Simulation summary

ZrGa2Al3 [C2/c, No. 15], (001) surface, t_film = 7.8 Å by DFT (r2SCAN) => mean distance to the nearest neighbour 2.652 Å, distance between the film's outermost nuclei 6.446 Å, shortest distance between two atoms 2.516 Å
RhCo, (110)-oriented slab, ≈9-Å-thick layer, film plane {100} in the underlying cubic frame by DFT (PBEsol) => net magnetic moment 1.11 μB per atom
Pd6ZnSi [I4/mmm, No. 139] by PET-OMat-S (machine-learned potential) => elastic constant C44 72.11 GPa, Poisson's ratio (Hill average) 0.362, longitudinal speed of sound in a polycrystal 4.654 km/s, transverse speed of sound in a polycrystal 2.163 km/s, elastic Debye temperature 296.3 K
PbGe3O8 [P2] by MACE-MPA-0 (machine-learned potential) => volume 10.7 Å³ per atom
Ni2AuCuSn4 [P-3m1, No. 164], (10-10) surface, t_film = 7.0 Å by hybrid DFT (HSE06) => density of states within about 0.2 eV of the Fermi level 0.483 states/eV per atom
Hf2Ta3 [C2/m, No. 12], (001) surface, t_film = 14.5 Å by DFT (PBEsol) => surface energy 2.27 J/m²
ScMnRuSi2 [I-4m2, No. 119] by PET-OMat-S (machine-learned potential) => formation energy -0.69 eV per atom
Ti2SnS6 [P-31m], In substituting for Ti, 1 in 6 by PET-OMat-S (machine-learned potential) (remark: doubtful: it includes the strain energy of another functional's geometry) => substitution energy 3.27 eV
ZnInGeN3 [P21], neutral Zn vacancy, 36-atom cell, from the pure elements by DFT (r2SCAN) => formation energy 4.97 eV
V4AlC2P [P-6m2, No. 187] by DFT (r2SCAN) => density of states within about 0.4 eV of the Fermi level 0.483 states/eV per atom
Ca2ScSbO6 [P21/c, No. 14], (010) surface, t_film = 5.6 Å by HISS+SOC (remark: doubtful: it includes the strain energy of another functional's geometry) => surface energy 1.42 J/m²
Sr2CaMg3, (110)-oriented slab, about 9 Å thick, orientation given in the ordered crystal's axes, with barium in place of the outermost calcium by optB86b-vdW => density of states within about 0.2 eV of the Fermi level 1.181 states/eV per atom
CsRb2MgBr5 [Immm, No. 71], substitutional calcium on the rubidium site, site fraction 1/8 by DFT (PBEsol) (remark: doubtful) => substitution energy 1.23 eV
Y5Te, (110) film, about 13 Å thick by vdW-DF-cx => work function 2.37 eV
RhSn2 [I4/mcm, No. 140] by OFR2 => density of states within about 0.4 eV of the Fermi level 0.407 states/eV per atom
hcp Ca [P63/mmc], (0001) surface, 12.8 Å film by hybrid DFT (HSE06) (remark: doubtful: it includes the strain energy of another functional's geometry) => surface energy 0.45 J/m²
Cd5SSe3Te [R3m, No. 160] by Stillinger-Weber (force field) (remark: without LO-TO splitting) => highest zone-center phonon frequency 352 cm⁻¹
InGaAsSb [Pmn21, No. 31], substitutional lead on the gallium site, site fraction 1/8 by PET-MAD-S 1.6 (machine-learned potential) => substitution energy 1.09 eV
MgZrZn2 [P4/mmm], (110) surface, 10.9 Å film by MACE-MPA-0 (machine-learned potential) => surface energy 1.12 J/m²
SrNiCuGa [R3m, No. 160], substitutional zinc on the copper site, site fraction 1/8 by hybrid DFT (HSE06) (remark: doubtful) => substitution energy -0.19 eV
RuRh8 [I4/mmm, No. 139], (100) surface, t_film = 4.0 Å by DFT (r2SCAN) => mean distance to the nearest neighbour 2.513 Å, distance between the film's outermost nuclei 2.459 Å, shortest distance between two atoms 2.450 Å
γ-lithium iron(III) oxide [I41/amd, No. 141], (001) surface, t_film = 4.1 Å by DFT (PBEsol) => net magnetic moment 1.04 μB per atom
germanium nitride [P31c, No. 159], substitutional rhenium on the germanium site (site 2 of 2), site fraction 1/12 by DFT (LDA) (remark: doubtful: it includes the strain energy of another functional's geometry) => substitution energy 3.09 eV
Y2ZrAs3 [I4/mmm, No. 139] by PET-OMAD-S (machine-learned potential) => volume 22.1 Å³ per atom
MnHgTe2 [R-3m, No. 166], (11-20) surface, t_film = 5.7 Å by DFT (PBEsol) => work function 4.79 eV
monoclinic zirconia [P21/c, No. 14], substitutional ruthenium on the zirconium site, Ru doping level: 25% by DFT (PBEsol) => theoretical gap between filled and empty levels 0.000 eV
Ti4AuInC2 [P-6m2, No. 187] by PET-OMat-S (machine-learned potential) => lowest optical phonon at the zone centre (negative if imaginary) 59.19 cm⁻¹
FeIr2Pt [I-4m2, No. 119], (100) surface, t_film = 5.7 Å by hybrid DFT (HSE06) => net magnetic moment 1.28 μB per atom
HfPd5In4 [P4/mmm], neutral Hf-on-Pd antisite (site 2 of 3), 40-atom cell, from the pure elements by DFT (r2SCAN) => formation energy 1.52 eV
NbFeGe [Pnma], (010) surface, 9.5 Å film by HSE12s (remark: doubtful: it includes the strain energy of another functional's geometry) => surface energy -1.53 J/m²
γ′-TaCo3, (311) surface, t_film = 5.4 Å by DFT (r2SCAN) (remark: doubtful: it includes the strain energy of another functional's geometry) => surface energy 2.88 J/m²
YScN2 [R-3m], (10-10) surface, 4.8 Å film by DFT (r2SCAN) => work function 3.43 eV